Computed values

[r2SCAN ΔSCF] hafnon (hafnium orthosilicate), P(Si)–V(O) complex, charge +1, atom: P with 3 O at 1.60 to 1.61 Å, part of the defect (remark: such values missed their lab check, which had only other elements): P 2p binding energy minus that of phosphorus substituting for silicon in charge state +1 = -1.91 eV, initial-state contribution to the P 2p core-level shift relative to substitutional P on the Si site in charge state +1 = -1.46 eV, final-state relaxation contribution to the P 2p BE shift (reference: P on the Si sublattice at charge +1) = -0.45 eV
[r2SCAN ΔSCF] ZB indium(III) phosphide, C(P)–P(In) complex, charge -1, atom: P with 1 C at 1.73 Å, part of the defect (remark: such values missed their lab check, which had only other elements; one k-point can split like atoms by about 0.3 eV): P 2p XPS chemical shift relative to the defect-free host = 1.12 eV, P 2p BE shift due to initial-state effects, relative to the perfect lattice = 1.10 eV, core-hole screening component of the phosphorus 2p XPS chemical shift vs. the defect-free crystal = 0.02 eV